Simulation summary

Formula	Symmetry	Method	Enthalpy of formation [eV per atom]
Cs2NaIrF6	No. 164	r2SCAN+rVV10	-2.53